Computed values

Zr8Cr [I4/mmm, tetragonal] | r²SCAN+rVV10 | mean density of states in a window of roughly ±0.2 eV centred on EF: 1.436 states/eV per atom
Zr2Ti4GeAs2 [Amm2, orthorhombic], at 1.5 GPa | r²SCAN | unit cell dimension a: 3.676 angstrom | lattice constant b: 12.26 angstrom | lattice constant c: 7.006 angstrom | ρ: 6.270 g/cc | average nearest-neighbor distance ⟨dNN⟩: 2.641 angstrom | shortest bond length from Ti to its first coordination sphere: 2.499 angstrom
Co2NiPd [P2_1/m, monoclinic], on the lattice of Co2NiCu | HSE06 (remark: doubtful: the cell isn't fully relaxed) | net magnetization: 1.33 μB per atom
Ti2FeCoNi2GaAl [Pmm2, orthorhombic] | r²SCAN | unit cell dimension a: 4.129 angstrom | lattice constant b: 4.133 angstrom | lattice constant c: 5.849 angstrom | ρ: 7.063 g/cc | average nearest-neighbor distance ⟨dNN⟩: 2.522 angstrom
NbSn2S6 [C2/m, monoclinic] | TM | mean density of states in a window of roughly ±0.2 eV centred on EF: 0.218 states/eV per atom
PbGe9 [I-4m2, tetragonal] | MACE-MPA-0 (machine-learned potential) | VRH shear modulus G: 29.53 GPa | aggregate Young's modulus Y (VRH): 76.25 GPa | elastic tensor component C11: 110.2 GPa | elastic tensor component C12: 27.73 GPa | elastic tensor component C13: 46.45 GPa | elastic tensor component C33: 86.19 GPa
Co3PtSe4S4 [C2/m, monoclinic], on the lattice of Co3NiSe4S4 | r²SCAN+rVV10 | mean density of states in a window of roughly ±0.4 eV centred on EF: 0.507 states/eV per atom
Ge2C3 [Imma, orthorhombic] | MS-PBEl | calculated energy band gap: 0.00 eV
Hg2SnSiP4 [Fmm2, orthorhombic] | PET-MAD-S 1.6+D3(BJ) (machine-learned potential) | ΔE relative to the I-4 configuration: 32.70 meV per atom
ZnInSnN3 [Cc, monoclinic] | PET-OMAD-S (machine-learned potential) | VRH shear modulus G: 58.56 GPa | aggregate Young's modulus Y (VRH): 153.6 GPa | Hill-averaged Poisson ratio: 0.312 | longitudinal wave velocity of the polycrystalline aggregate: 5.657 km s⁻¹ | isotropic aggregate VS: 2.959 km s⁻¹ | Debye temperature (elastic): 407.9 K
Ag2Cu2O3 [I41/amd] | PBEsol+DMFT | maximum dynamically screened moment of a d shell in the paramagnetic state: 0.827 Bohr magnetons | largest equal-time local magnetic moment of any d shell: 0.938 Bohr magnetons
Hf2Ti2Cr3N7 [R3m, rhombohedral] | MACE-MPA-0 (machine-learned potential) | lowest optical-branch frequency at the BZ center (negative for an imaginary mode): 54.44 cm-1
AgInSe2 [R3m], Pm order with 50% unlike pairs | HSE06 (remark: doubtful: it includes the strain energy of another functional's geometry) | ΔE relative to the R3m configuration: -0.066 meV per atom
Sr4TaNbN2O6 [Amm2, orthorhombic] | SevenNet-0+D3(BJ) (machine-learned potential) | lowest optical-branch frequency at the BZ center (negative for an imaginary mode): -85.55 cm-1
YZnSn2 [P4/nmm, tetragonal] | vdW-DF2 | calculated energy band gap: 0.00 eV
Ni2Al3 [I4/mmm, tetragonal], +2.4% uniaxial strain along [100], other dimensions held | GGA-PBEsol | mean density of states in a window of roughly ±0.2 eV centred on EF: 0.272 states/eV per atom | energy difference ΔE with respect to the unstrained lattice: 3.846 meV per atom | uniaxial stress σ (positive in tension): 4.125 GPa
Zr2WTi2C5 [R-3m, rhombohedral], at 16 GPa | HSE12s | calculated energy band gap: 0.00 eV
C7H8N4Te [P2_1, monoclinic] | rMGGAC (remark: doubtful) | electron effective mass: 4.45 m0
WCo2Pt [I-4m2, tetragonal], spins alternating (001) planes | GGA-PBEsol | calculated energy band gap: 0.00 eV
Rb3Nb2S11 [C2/c, monoclinic], on the lattice of K3Nb2S11 | HSE06 | calculated lowest direct band-gap energy E_dir: 2.387 eV
SrSi4O9 [P-6c2, hexagonal] | GGA-PBEsol | Debye temperature (elastic): 669.4 K
Mo4AgGeC2 [P-6m2, hexagonal] | HSE12s | mean density of states in a window of roughly ±0.2 eV centred on EF: 0.382 states/eV per atom
Ti8NiHg3 [P4/mmm] | r²SCAN+rVV10 | mean atomic volume: 17.0 A^3/atom
NbS [P-6m2, hexagonal], -1% biaxial strain in the (10-10) plane | LDA | mean density of states in a window of roughly ±0.2 eV centred on EF: 0.612 states/eV per atom | average band velocity magnitude at EF: 5.681 10⁵ m/s